| compound | case | method | remark | NQCC C_Q for Ga-71 [MHz] |
|---|---|---|---|---|
| amorphous InGaZnO<sub>4</sub> cooled from the melt at 270 K/ps | Ga atom (bonded to 4 O; 3.06 Å from the defect) at an O vacancy (charge 0; the missing O was bonded to 2 In and 1 Ga; nearest metals In at 1.7 Å, In at 2.1 Å, Ga at 2.4 Å, Ga at 3.1 Å and Ga at 3.4 Å) | LAK on r2SCAN geometries | such values missed their lab check; a learned potential made the glass; the structure isn't a minimum in HSE06 | 15.9 |